DFT results

We ran r²SCAN on an ordered alloy with Pt substituting for 1 of 16 Cu atoms in copper in No. 225 (neutral Cu15Pt cell with Im-3m symmetry, [110] tension, lateral contraction and shears free to relax) and found that its [001] lateral strain at a longitudinal tensile strain of 10% is -9.9 %. When an ordered alloy with Cu on 1 of 16 Mo sites in Mo in Im-3m (neutral Mo15Cu cell of symmetry Pm-3m, in tension along [100], other stresses relaxed) is calculated with r²SCAN, the ε_trans (⊥ load, ⊥ [010]) at ε_axial = +12.5% is -3.7 %, the ε_trans (⊥ load, ⊥ [010]) at ε_axial = +13.8% is -4.2 % and the ε_trans (⊥ load, ⊥ [010]) at ε_axial = +15% is -4.7 %.